DFT results

Crystal; Symmetry; System; Method; Remark; Specific surface energy [J m⁻²]
Hf4Mn; I4/m; (110) surface, 10.9 Å film; HSE06; doubtful: it includes the strain energy of another functional's geometry; 1.79